When Pd2PtAl6 (1 0 1) [Immm, No. 71] (sites: 2) is calculated with RPA, on RPBE's structures, the adsorption energy of CO in the random phase approximation is -0.28 eV. When Li2PdAl (1 1 1) [F-43m, No. 216] (sites: 2) is calculated with RPA, on RPBE's structures, the adsorption energy of CO in the random phase approximation is -0.42 eV. When the (0001) surface of Pt2GaGe2 [P63/mmc] (sites: 2) is calculated with RPA, on RPBE's structures, the adsorption energy of CO in the random phase approximation is -0.07 eV. We ran the study of adsorption in the RPA (on RPBE's orbitals and r2SCAN+rVV10's structures) on the (110) surface of Ag2ScInS4 [P2/m] (sites: 1) and found that its adsorption energy of CO in the random phase approximation is -0.42 eV. When ThNi2Si2 (1 1 2) [I4/mmm, No. 139] (sites: 2) is calculated with RPA, on RPBE's structures, the adsorption energy of CO in the random phase approximation is -1.21 eV. When Ru2ZrAl (1 1 1) [P4/mmm, No. 123] (sites: 2) is calculated with RPA, on RPBE's structures, the adsorption energy of CO in the random phase approximation is -1.92 eV. We ran RPA, on RPBE's structures on ZrNbGa4 (0 0 1) [Cmcm, No. 63] (sites: 2) and found that its adsorption energy of CO in the random phase approximation is -1.38 eV. When the (010) surface of TaNiPd4Au4 [Cmmm] (sites: 2) is calculated with RPA, on RPBE's structures, the adsorption energy of CO in the random phase approximation is -0.42 eV. When Ti2ReNi2Ga (11-20) [P-3m1, No. 164] (sites: 2) is calculated with RPA, on RPBE's structures, the adsorption energy of CO in the random phase approximation is -1.63 eV. When HfPt5Ga2 (0 0 1) [I4/mmm, No. 139] (sites: 2) is calculated with RPA, on RPBE's structures, the adsorption energy of CO in the random phase approximation is -0.05 eV. When the (0001) surface of RhPb [P6/mmm] (sites: 2) is calculated with RPA, on RPBE's structures, the adsorption energy of CO in the random phase approximation is -1.84 eV. We ran RPA, on RPBE's structures on TiRh3Al2 (1 0 0) [C2/m, No. 12] (sites: 2) and found that its adsorption energy of CO in the random phase approximation is -1.32 eV. When LiPdAl2 (1 1 0) [Fm-3m, No. 225] (sites: 2) is calculated with RPA, on RPBE's structures, the adsorption energy of CO in the random phase approximation is -0.23 eV. We ran RPA, on RPBE's structures on Nb4C3 (0 0 1) [C2/c, No. 15] (sites: 2) and found that its adsorption energy of CO in the random phase approximation is -1.97 eV. We ran RPA, on RPBE's structures on Nb8O9N7 (1 0 0) [P1, No. 1] (sites: 1) and found that its adsorption energy of CO in the random phase approximation is -0.49 eV. We ran RPA, on RPBE's structures on the (111) surface of Pt2CuIn [P4/mmm] (sites: 2) and found that its adsorption energy of CO in the random phase approximation is -1.16 eV. When ordered Mg0.5Zn0.5Se (1 1 2) [P-4m2, No. 115] (sites: 1) is calculated with the study of adsorption in the RPA (on RPBE's orbitals and r2SCAN's structures), the adsorption energy of CO in the random phase approximation is -0.38 eV. When BeGeP2 (1 1 0) [I-42d, No. 122] (sites: 1) is calculated with the study of adsorption in the RPA (on RPBE's orbitals and r2SCAN's structures), the adsorption energy of CO in the random phase approximation is -0.46 eV.